DFT results

compound, space group, case, functional, remark, result
CsTlTiCl6, "P3m1, no. 156", -, PBE, -, shear modulus (VRH average) 2.87 GPa; Young's modulus (Voigt–Reuss–Hill average) 7.62 GPa; elastic stiffness c11 22.43 GPa; elastic stiffness c12 10.54 GPa; elastic stiffness c13 3.66 GPa
W3MoS8, P-6m2, -4.5% biaxial strain in the (0001) plane, vdW-DF-cx, -, average volume per atom 16 Å3/atom
Mg2TlGa, "F-43m, no. 216", -, PBE, without LO-TO splitting, highest optical phonon frequency at Γ 182 1/cm
Ga4N3P, "P3m1, no. 156", -, PBE+D3(BJ), -, electronic density of states near the Fermi level (within about 0.2 eV) 0.054 states/eV per atom
LiNbO2, "P63/mmc, no. 194", under biaxial strain of -2% in the (11-20) plane, GW (G₀W₀@PBE), -, computed VBM–CBM gap 2.2 eV
Eu4SnSb2, "I-42d, no. 122", -, PBE+U, -, average volume per atom 35 Å3/atom
Ca2ScNbO6, "P4/mmm, no. 123", -, PBE, doubtful, m_e* 0.43 m_0
ordered Mg0.5Zn0.5, "P63/mmc, no. 194", under biaxial strain of +2% in the (0001) plane, LDA, -, electronic density of states near the Fermi level (within about 0.4 eV) 0.304 states/eV per atom